tetragonal YB4(110)/cubic PrMg(100); r2SCAN+rVV10; W_sep: 3.86 J/m^2; d_min (film–substrate): 2.69 Å; work function difference (film minus the substrate): 2.03 eV
tetragonal MgGeP2(001)/orthorhombic Sb2S3(100); r2SCAN+rVV10; W_sep: 0.743 J/m^2; d_min (film–substrate): 2.12 Å; interface dipole barrier: 0.351 eV
cubic Al(110)/cubic Co2MnAl(110), lattice match 3; r2SCAN+rVV10; W_sep: 3.06 J/m^2; d_min (film–substrate): 2.35 Å; work function difference (film minus the substrate): -0.575 eV
cubic Sc3InN(111)/trigonal La2O3(0001); r2SCAN+rVV10 (remark: this method failed a lab check: work of separation); W_sep: 2.35 J/m^2
hexagonal SrPd5(10-10)/tetragonal ZnAl2Se4(100); r2SCAN+rVV10 (remark: this method failed a lab check: work of separation); W_sep: 1.63 J/m^2
F-43m ZnTe(110) on Fd-3m Si(110), fit 2; r2SCAN+rVV10; W_sep: 1.32 J/m^2; d_min (film–substrate): 2.32 Å; interface dipole barrier: -0.649 eV
cubic PbTe(110)/cubic Rb3AuO(110), lattice match 2; r2SCAN+rVV10; W_sep: 0.684 J/m^2; d_min (film–substrate): 2.09 Å; interface dipole barrier: 2.86 eV
cubic Mo(110)/trigonal CaMg2Sb2(0001), lattice match 2; r2SCAN+rVV10 (remark: this method failed a lab check: work of separation); W_sep: 1.84 J/m^2